Simulation summary

crystal, symmetry, case, functional, remark, result
InGaZnO₄ (indium gallium zinc oxide), "R3m, No. 160", "(101̄0) biaxial strain, ε = +1%", r2SCAN, doubtful, hole conductivity effective mass (directional harmonic mean) 1.225 m₀
MgWS₄, "P2/c, No. 13", -, r2SCAN, -, V/N 20.4 A^3/atom
LaY₂B₆, "R3̄m, No. 166", -, r2SCAN, -, calculated band gap 0.00 eV
Zn₆S₃Se₂Te, "R3m, No. 160", -, MS0, -, average electron effective mass 0.15 m₀
PbSi5, Fmm2, at 2 GPa, OFR2, -, calculated band gap 0.00 eV
CsKLaBiS₄, "P2/m, No. 10", -, HSE06, doubtful, hole conductivity effective mass (directional harmonic mean) 0.837 m₀
Zn₃WN₄, "I4̄2m, No. 121", -, PBEsol, -, calculated min. direct gap 2.233 eV
Y₂Mn₂CSi₂, "C2/m, No. 12", spin polarization neglected, r2SCAN, -, density of electronic states g(E) within roughly 0.2 eV on either side of the Fermi level 0.697 states/eV per atom
BaRh₃Zn₂, "P6/mmm, No. 191", "(0001) biaxial strain, ε = -3.6%", PET-OMat-S (machine-learned potential), -, strain energy 29.70 meV atom⁻¹; mean in-plane normal stress in the tension-positive convention -7.628 GPa
Pd₃Cu₃Sn₂, "Pmmm, No. 47", -, WC, doubtful: it includes the strain energy of another functional's geometry, ΔE_f -0.26 eV atom⁻¹
BiAs7S12, Pm, -, B3PW91, -, calculated min. direct gap 2.111 eV
NaBaPbNbO₆, "F4̄3m, No. 216", -, TPSS, -, calculated band gap 1.48 eV